First-principles data

| compound | case | method | remark | shortest bond from adsorbate Al to surface Ti [Å] | shortest bond from adsorbate C to surface Ti [Å] | shortest bond from adsorbate H to surface Ti [Å] | longest Al-C bond length within the adsorbate [Å] | C-H bond length within the adsorbate [Å] | longest C-C bond length within the adsorbate [Å] |
|---|---|---|---|---|---|---|---|---|---|
| Al(C2H5)3 adsorbed on Al-terminated γ-TiAl(110) precovered with 19.0 Ti per nm² | 1.37 nm² cell | rev-vdW-DF2 | the surface itself rearranges; the layer rearranges into a lower form than its reference; it may split as it lands | 2.71 | 2.27 | 2.12 | 2.19 | 1.14 | 1.54 |